amorphous InGaZnO4 of low density (4.75 g/cm³), In atom (bonded to 6 O; 2.53 Å from the defect) at interstitial H (charge +1; as a hydroxyl; nearest metals In at 2.5 Å, In at 2.6 Å, In at 2.7 Å, Zn at 2.9 Å and Ga at 3.2 Å) by r2SCAN meta-GGA (remark: not checked against measurements; a learned potential made the glass; without the cell's charged background, about 0.2 eV higher per unit of positive charge; with the core hole its sign may differ) -> initial-state chemical shift of the In 1s binding energy from its mean in the defect-free film 0.29 eV, initial-state In 1s core-level binding energy shift relative to the same atom in the defect-free structure 0.46 eV
clean (001) surface of silicon with 2×1 periodicity, reaction C2H2(g) → C2H2* (addition to dangling bonds; one C atom bonds to each site) at neighbouring atoms of two dimers in one row (bare Si and bare Si), surface supercell of 2.36 nm² by RPBE//r²SCAN+rVV10 (remark: not checked against measurements) -> binding energy before reaction (negative if bound) -0.16 eV
Ru(cyclo[C(CHCH3)CHCHCHCH])(dmpd) adsorbed on Ru(10-11), dmpd: 2,4-dimethylpentadienyl by RPBE//rev-vdW-DF2 (remark: the same calculation in rev-vdW-DF2 missed its lab check; close to its periodic image, so may depend on the cell's size; some starts fell apart, so it may be short-lived) -> formation energy w.r.t. Ru(s) + CH$_4$(g) + H$_2$(g) 15.59 eV
isolated HfO$_2$(100) slab of 8 cation layers cleaved from the bulk polar orthorhombic Pmn21 phase, pristine surface, indexed using lattice parameters 3.4, 5.1 and 3.8 Å by one-shot HSE06 on r²SCAN+rVV10 orbitals and geometries (remark: not checked against measurements) -> specific surface energy (mean of both faces) 1.81 J m⁻², energy measured from that of the bulk P21/c monoclinic structure 686.6 meV per cation, parent bulk phase energy with the monoclinic (P21/c) bulk set to zero 136.2 meV per cation
α-cristobalite SiO2(101) with 4.9 single silanols per nm², band of the antisymmetric C-H stretch of CH3 bonded to O (2 modes per cell) at the reacting site after the step O-H* + Hf(MeCp)2Me(OMe) → O-Hf(MeCp)2(OMe)* + CH4, 1.6 nm² cell by r²SCAN+rVV10 (remark: not checked against measurements; the product may have lower forms) -> infrared band strength per cell for out-of-plane polarisation 7.3 km/mol
surface reaction COH_ads → OH_ads + C$_{ads}$ over Cu(111) by harmonic transition-state theory on rev-vdW-DF2 (remark: this method missed its lab check on barriers) -> decadic logarithm of the forward rate coefficient in s⁻¹ at 200 °C -9.3, decadic logarithm of the forward rate coefficient in s⁻¹ at 300 °C -5.3, decadic logarithm of the forward rate coefficient in s⁻¹ at 400 °C -2.6
the reaction MoOCl* → MoCl* + O* on Mo(110) precovered with 10.7 O per nm², 1.12 nm² cell by RPBE//rev-vdW-DF2 (remark: the layer rearranges into a higher form than its reference, and a lower one may exist; the layer has a lower arrangement that the search missed; the barrier may be too high, as the path starts above the reactants' lowest state; the saddle has no imaginary mode on a rigid slab) -> E$_a$ from the adsorbed reactant 1.08 eV
monoclinic ZrO2 (P21/c), Ca on Zr's site, net spin 0 μB at charge 0 and 1 μB at charge -1 by HISS (remark: one charge is never the lowest (negative U); this method missed its lab check) -> acceptor ionization energy (0/-1) 2.15 eV, (0/-1) defect level below the bottom of the conduction band 3.99 eV
gaseous PbI4, name: lead tetraiodide by ωB97M-V without VV10//ωB97X-D3(BJ) -> permanent dipole moment 0.01 D
(Mg, Ti)-codoped w-Al$_{0.75}$Sc$_{0.25}$N with Mg on 8.33% and Ti on 8.33% of cation sites, fully relaxed Al$_{28}$Sc$_{12}$Ti$_4$Mg$_4$N$_{48}$ supercell, one special quasi-random structure by DFT (PBEsol) -> κ$_⊥$ (static, perpendicular to c, fixed strain) 10.36, ε$_{33}$^S (static) 15.09
wurtzite AlN with B on 4.17% of the cation sites and La on 4.17% of the cation sites, stress-free, one quasi-random Al44B2La2N48 cell by r²SCAN+rVV10 -> effective coordination number of N 3.8, average first-shell bond length of N 1.879 Å
a-TiO$_2$ with 4.1 OH groups per nm² after chemisorption of Ru(DMBD)(CO)$_3$ as Ru(DMBD)(CO)$_2$* with loss of CO, reaction Ru(dmbd)(CO)2* + H2 → Ru(dmbd)(CO)2(H2) (which leaves the surface), in-plane cell area 1.46 nm², pressure of the gas 10 Pa by transition-state theory on r²SCAN+rVV10 (remark: not checked against measurements; one patch of a glass that a learned potential made) -> log10 k in s⁻¹ for the product desorption step at 250 °C 11.4, log10 of the reaction probability at 250 °C -5.2